According to PBEsol, CdSrF₄ (space group R-3m, #166) (at a pressure of 12 GPa) has a softest optical mode frequency at q = 0 (negative if unstable) of 85.75 cm-1, a mean high-frequency relative permittivity of 2.595, a static refractive index n(0) averaged over directions of 1.611 and a birefringence Δn (ne − no) of -0.009.
According to LDA, InGaAs2 (space group P-4m2) (on the lattice of InGaSb2) has a softest optical mode frequency at q = 0 (negative if unstable) of 66.60 cm-1.
At the PET-OMat-S (machine-learned potential) level, TiWHf₂O₈ (space group Pm, #6) shows a softest optical mode frequency at q = 0 (negative if unstable) of -285.5 cm-1.
According to PET-OMat-S (machine-learned potential), CdAuSi₈ (space group Cmmm, #65) (remark: doubtful: it relaxed to a cell whose proportions differ from the given one's by over 8%) has a softest optical mode frequency at q = 0 (negative if unstable) of 40.90 cm-1.
At the Stillinger-Weber (force field) level, Hg₃Cd₃S₅Te (space group P3m1, #156) shows a softest optical mode frequency at q = 0 (negative if unstable) of 29.44 cm-1.
At the PBEsol level, hexagonal close-packed aluminum (ε_biax = +1% in the (0001) plane) shows a softest optical mode frequency at q = 0 (negative if unstable) of 143.7 cm-1.
At the SevenNet-0 (machine-learned potential) level, Cu3Au-type InMg₃ shows a softest optical mode frequency at q = 0 (negative if unstable) of 101.9 cm-1.
According to PBE, B1 lanthanum phosphide (ε_biax = +2.4% in the (001) plane) has a softest optical mode frequency at q = 0 (negative if unstable) of 114.2 cm-1.
According to PBE, InSc₂N₃ (space group Immm, #71) has a softest optical mode frequency at q = 0 (negative if unstable) of 129.8 cm-1, a mean high-frequency relative permittivity of 9.572 and a static refractive index n(0) averaged over directions of 3.094.
At the MACE-MPA-0+D3(BJ) (machine-learned potential) level, YPtBi (space group F-43m) (+1.6% uniaxial strain along [001]) shows a softest optical mode frequency at q = 0 (negative if unstable) of 118.2 cm-1.
According to PBE, SnAgNaBaSe₄ (space group C2, #5) (at a pressure of 1 GPa) has a softest optical mode frequency at q = 0 (negative if unstable) of 29.85 cm-1.
At the PET-OMat-S (machine-learned potential) level, wurtzite CdTe (space group P63mc) (+3% biaxial strain in the (0001) plane, other dimensions held) shows a softest optical mode frequency at q = 0 (negative if unstable) of 31.86 cm-1.